At the PBE0@PBE level, the (11-20) lanthanum yttriate surface (space group No. 156) (5.7 Å thick film) shows a calculated band gap of 4.59 eV.